{"formula": "step Al(CH3)(ad) + H(ad) → CH4(ad) + Al(ad) on the Rh (100) facet", "xc": "RPBE//rev-vdW-DF2", "activation energy relative to the separately adsorbed reactants [eV]": 1.50}